Calculated properties

- Ag₂SnS₂Se (Cmc2₁), (100) surface, 6.1-Å-thick slab: GGA-PBEsol electron affinity (EA) 4.35 eV
- AcCuTeO₆ (P312), (112̄0) surface, 10.4-Å-thick slab: BEEF-vdW electron affinity (EA) 6.33 eV
- Fr₃OI (P6₃/mmc), (101̄0) surface, 21.1-Å-thick slab: TM electron affinity (EA) 1.83 eV
- Al₂BAs₃ (Imm2), (010) surface, 11.4-Å-thick slab: optPBE-vdW electron affinity (EA) 4.18 eV
- cadmium mercury selenide (CdHg₂Se₃) (Cc), (010) surface, 19.5-Å-thick slab: HSE electron affinity (EA) 4.89 eV
- KIrF6 (R-3m), (11-20) surface, 3.8 Å film: r²SCAN electron affinity (EA) 6.75 eV
- hafnium zirconium selenide (Hf₂ZrSe₆) (C2/m), freestanding sheet, 2-layer: HSE06@PBE electron affinity (EA) 4.67 eV
- Cs-K-Au compound Cs₄KAu₅ (P4/mmm), (110) surface, 5.9-Å-thick slab: TASK electron affinity (EA) 0.46 eV
- SrTeF₆ (C2/m), (100) surface, 8.9-Å-thick slab: r²SCAN+D3(BJ)+SOC electron affinity (EA) 2.33 eV
- InGeTe₃ (P3̄1m), freestanding sheet, 2-layer: r²SCAN+D3(BJ) electron affinity (EA) 4.39 eV
- RbSrCl₂Br (P4/mbm), (101) surface, 7.0-Å-thick slab: r²SCAN (remark: doubtful: the cells may differ in a second way, such as a distortion that only some of them made, so their differences needn't come from the stated change) electron affinity (EA) 1.19 eV
- lanthanum yttrium indium telluride (La₂YIn₃Te₆) (C2/m), (010) surface, 20.0-Å-thick slab: BEEF-vdW electron affinity (EA) 3.32 eV
- rubidium scandium oxide (RbScO₂) (I4̄2d), (110) surface, 6.3-Å-thick slab: HISS electron affinity (EA) 1.24 eV
- cadmium zinc sulfide (CdZnS₂) (Pna2₁), (110) surface, 10.3-Å-thick slab: r²SCAN electron affinity (EA) 4.04 eV
- magnesium zinc telluride (MgZnTe₂) (Pnma), (001) surface, 11.5-Å-thick slab: HLE16 electron affinity (EA) 3.56 eV
- CsCu₂Cl₂I (P2₁/m), (100) surface, 21.2-Å-thick slab: HSE12s electron affinity (EA) 1.95 eV